{"compound": "K2HgSe", "space_group": "Fm-3m", "method": "PET-MAD-S 1.6 (machine-learned potential)", "remark": "without LO-TO splitting", "highest zone-center phonon [cm-1]": 122}
{"compound": "Cu₅La", "space_group": "F4̄3m, No. 216", "method": "optB86b-vdW", "remark": "without LO-TO splitting", "highest zone-center phonon [cm-1]": 265}
{"compound": "AgPdTi₄Zr₆", "space_group": "I4/mmm, No. 139", "method": "PBEsol", "remark": "without LO-TO splitting", "highest zone-center phonon [cm-1]": 235}
{"compound": "ordered CaAl₀.₇₅Ga₀.₂₅AsO", "space_group": "P1, No. 1", "method": "PBEsol", "remark": "without LO-TO splitting", "highest zone-center phonon [cm-1]": 652}